With r2SCAN meta-GGA, we obtain for Sr3Ni2Cu2As4 (P-3m1) a wavelength at the reflectance minimum of 630 nm and a reflectivity at the dip of 27 %.

With r2SCAN meta-GGA, we obtain for Ba2Pd4GeSb3 (P-4m2) a wavelength at the reflectance minimum of 470 nm and a reflectivity at the dip of 21 %.

With r2SCAN meta-GGA, we obtain for CaNiPN (P4/nmm) a wavelength at the reflectance minimum of 670 nm and a reflectivity at the dip of 12 %.

Calculations on SrCaInAl (F-43m) with r2SCAN meta-GGA yield a wavelength at the reflectance minimum of 570 nm and a reflectivity at the dip of 53 %.

Calculations on Y4CAsS2 (I4/mmm) with r2SCAN meta-GGA yield a wavelength at the reflectance minimum of 480 nm and a reflectivity at the dip of 24 %.

With r2SCAN meta-GGA, we obtain for MnPtCuZn (F-43m) a wavelength at the reflectance minimum of 570 nm and a reflectivity at the dip of 57 %.

Calculations on Hg2PaCl5 (I4/mmm) with r2SCAN+rVV10 yield a wavelength at the reflectance minimum of 410 nm and a reflectivity at the dip of 10 %.

Calculations on La3Ir2Pd2Ge4 (Immm) with r2SCAN meta-GGA yield a wavelength at the reflectance minimum of 550 nm and a reflectivity at the dip of 39 %.

With r2SCAN meta-GGA, we obtain for Sc2CoCu2 (I4/mmm) a wavelength at the reflectance minimum of 540 nm and a reflectivity at the dip of 41 %.

With r2SCAN meta-GGA, we obtain for BaIr (P6_3/mmc) a wavelength at the reflectance minimum of 530 nm and a reflectivity at the dip of 43 %.

Calculations on Ba2IrPtN (P4/mmm) with r2SCAN+rVV10 yield a wavelength at the reflectance minimum of 480 nm and a reflectivity at the dip of 43 %.

With r2SCAN meta-GGA, we obtain for YPd4In3 (P4/mmm) a wavelength at the reflectance minimum of 600 nm and a reflectivity at the dip of 43 %.

With r2SCAN meta-GGA, we obtain for SrLa2Ni2 (P4/mbm) a wavelength at the reflectance minimum of 440 nm and a reflectivity at the dip of 53 %.

Calculations on SrRh2Ga2B (P4/mmm) with r2SCAN meta-GGA yield a wavelength at the reflectance minimum of 600 nm and a reflectivity at the dip of 36 %.

With r2SCAN+rVV10, we obtain for Y2ZnBi4 (P-4m2) a wavelength at the reflectance minimum of 580 nm and a reflectivity at the dip of 48 %.

Calculations on Pd2GaAl4 (R-3m) with r2SCAN meta-GGA yield a wavelength at the reflectance minimum of 490 nm and a reflectivity at the dip of 51 %.